Computed values

When a (010) slab of monoclinic ordered GaP0.5As0.5 (P21/m) (t_film = 13.7 Å) is calculated with HSE12 (remark: doubtful: it includes the strain energy of another functional's geometry), the surface energy is 0.8 J/m^2. We ran r²SCAN on a P_N center in monoclinic calcium lanthanum tin nitride CaLa2SnN (P2/m) (1 of 6 replaced) (remark: doubtful) and found that its substitution energy E_sub is 1.2 eV. When a (100) slab of orthorhombic hafnium zirconium nitride HfZr2N (Cmc21) (t_film = 6.4 Å) is calculated with r2SCAN+SOC, the calculated energy band gap is 0.0 eV. When a (010) slab of monoclinic lead cadmium selenide PbCd2Se3 (C2/c) (t_film = 6.2 Å) is calculated with HSE, the calculated energy band gap is 1.1 eV. When a (110) slab of tetragonal Mg-Sc-Ir compound MgSc2Ir (P4/mmm) (t_film = 8.8 Å) is calculated with GGA-PBEsol, the DOS near E_F (about ±0.2 eV) is 0.780 states/eV per atom. We ran HSE on the (110) surface of Mg4La2PtAg (Amm2) (9.7 Å film) and found that its WF is 3.4 eV. We ran r2SCAN+rVV10 on a (010) slab of double perovskite Ca2NiO6W (t_film = 11.0 Å) and found that its electron affinity χ is 4.0 eV. We ran HSE on a neutral Ag_Rb center in cubic rubidium silver cobalt chloride Rb2AgCoCl6 (Fm-3m) (40-site supercell) and found that its calculated width of the largest electronic gap close to E_F is 2.092 eV and its calculated gap between the highest occupied and lowest unoccupied levels is 2.092 eV. We ran HSE06+D3 on a sheet of Sn2S3Te (C2/m) (2 layers) and found that its calculated smallest valence-to-conduction band gap at the same k-point is 1.355 eV. We ran HSE on monoclinic ordered Ge0.5Sn0.5Se0.25S0.25Te0.5 (Pm) (remark: doubtful: the k-points may have missed a band edge, or a crossing of bands) and found that its calculated energy band gap is 0.4 eV. When a neutral v_Rh center in trigonal Y-Rh-Au-Zn compound Y3Rh2AuZn3 (P31m) (27-atom simulation cell, with respect to the elemental phases) is calculated with PET-OMAD-S (machine-learned potential), the formation enthalpy is 1.7 eV. When a (001) slab of tetragonal zirconium nickel silicide ZrNiSi (I4/mmm) (t_film = 12.9 Å) is calculated with r2SCAN+rVV10 (remark: doubtful: it includes the strain energy of another functional's geometry), the surface energy is 2.1 J/m^2. We ran HISS on a (010) slab of monoclinic lithium iron aluminum oxide LiFeAl2O6 (C2/m) (t_film = 16.8 Å) (remark: not the ground state) and found that its magnetization M is 0.3 μB/atom. We ran rev-vdW-DF2 on the (110) surface of TaRu3Ge2 (P4/mmm) (8.5 Å film) (remark: doubtful: it includes the strain energy of another functional's geometry) and found that its surface energy is 1.6 J/m^2. When tetragonal AsLaORh (P4/nmm) is calculated with mBEEF, the DOS near E_F (about ±0.4 eV) is 0.471 states/eV per atom. We ran DFT-LDA on trigonal niobium tin sulfide NbSn2S6 (P-31m) and found that its DOS near E_F (about ±0.2 eV) is 0.238 states/eV per atom. We ran optB88-vdW on a Pd_Zn center in LiNbO3-type O3SnZn (1 of 8 replaced) and found that its total spin magnetic moment of the cell is 1.971 μ_B and its largest on-site spin moment is 1.185 μ_B. When tetragonal ordered Hg0.75Zn0.25Te (I-42m) is calculated with r²SCAN, the a-axis length is 6.503 Å and the lattice parameter c is 12.75 Å. When a neutral v_Ru center in rhombohedral Zr-Ru-In compound Zr6RuIn (R-3) (32-atom simulation cell, with respect to the elemental phases) is calculated with r²SCAN, the formation enthalpy is 2.8 eV. When a neutral Ti vacancy (next to 4 C and 2 O) in Ti4C3O (Cmmm) (32-atom cell, from the pure elements) is calculated with GGA-PBEsol, the formation enthalpy is 5.3 eV. We ran HSE on Tl substituting for Hg in HgO (P3221) (1 in 12) and found that its calculated width of the largest electronic gap close to E_F is 1.423 eV and its calculated gap between the highest occupied and lowest unoccupied levels is 0.000 eV. When undoped HgO (Pnma) is measured, the band gap is 2.2 eV. We ran TM on a (100) slab of tetragonal BaFGaSb (P4/nmm) (t_film = 9.6 Å) and found that its ionization energy is 3.4 eV. When tetragonal radium beryllium phosphide RaBe2P2 (I4/mmm) is calculated with BEEF-vdW, the conduction-band effective mass is 0.49 mₑ. When a neutral v_In center (next to 3 Ag, 3 Au, 3 In and 2 Ni) in trigonal Ni-Au-Ag-In compound NiAuAgIn2 (P3m1) (30-atom simulation cell, with respect to the elemental phases) is calculated with GGA-PBEsol (remark: doubtful), the formation enthalpy is 1.3 eV. We ran r²SCAN on a (11-20) slab of rhombohedral Ba-Ag-Zn compound BaAgZn2 (R3m) (t_film = 9.0 Å) and found that its DOS near E_F (about ±0.2 eV) is 0.743 states/eV per atom. We ran PBEsol+DMFT on FeTa2O6 (C2/m) and found that its maximum long-time d-shell magnetic moment in the paramagnetic phase is 3.850 μ_B and its maximum instantaneous local moment of a d shell is 3.873 μ_B. We ran BEEF-vdW on an Al_C center in monoclinic CCsF3O (P21/c) (12.5% Al doping) and found that its total spin magnetic moment of the cell is 1 μ_B and its largest on-site spin moment is 0.721 μ_B. We ran GGA-PBEsol on CrMn2Ga (P4/mmm) (remark: doubtful) and found that its lowest q = 0 optical phonon frequency ν_opt (minus sign if imaginary) is 50.80 cm^-1. When a (100) slab of tetragonal Pt-Ni-Al compound PtNi3Al4 (I4/mmm) (t_film = 6.2 Å) is calculated with r²SCAN, the surface energy is 1.6 J/m^2. We ran r²SCAN on SrLa2P2N6 (P-1) and found that its calculated width of the largest electronic gap close to E_F is 2.613 eV and its calculated gap between the highest occupied and lowest unoccupied levels is 2.613 eV. When tetragonal Ti-Ta-Co compound Ti3TaCo8 (P-4m2) is calculated with r²SCAN (remark: doubtful: it includes the strain energy of another functional's geometry), the ΔH_f is -0.2 eV/atom. When cubic ordered Hf0.5Zr0.5V2 (F-43m) is calculated with HSEsol+SOC, the DOS near E_F (about ±0.4 eV) is 1.631 states/eV per atom.